Computed values

With transition-state theory on optB88-vdW//r2SCAN+rVV10 (no better than guessing on published processes), we obtain for the initial uptake of bis(ethylcyclopentadienyl)ruthenium after the inhibitor 2,2,6,6-tetramethyl-3,5-heptanedione (enol) (100 Pa; a full layer wherever it stays) on adsorbate-free Cu(111) against model SiOCH (methylated a-SiO2, 2.8 Si-bound CH3 and 1.4 OH per square nanometre) (precursor partial pressure 10 Pa) (remark: r2SCAN+rVV10 missed its lab check on sticking probabilities; first steps on ideal surfaces, not a film's selectivity; one patch of a glass that a learned potential made; the limits are for a further step that takes 1 s or no time; the slab may have a lower form; this approach missed its lab check on selectivity; uptake on Cu(111) may be too high; uptake on SiOCH may be too high) a lower bound on the uptake rate on Cu(111) relative to that on SiOCH at 150 °C, as log10 of 2.7, a lower bound on the uptake rate on Cu(111) relative to that on SiOCH at 350 °C, as log10 of 7.6, an upper estimate of log10 of the uptake rate on Cu(111) relative to SiOCH at 150 °C of 6.4 and an upper estimate of log10 of the uptake rate on Cu(111) relative to SiOCH at 350 °C of 10.4.